OFR2 run on Nb2VBi (P4/mmm, tetragonal) finished: average DOS within approximately ±0.4 eV of the Fermi level = 0.713 states/eV per atom
r²SCAN run on Zr2TaRu6In3 (Cmmm, orthorhombic) finished: average DOS within approximately ±0.4 eV of the Fermi level = 0.471 states/eV per atom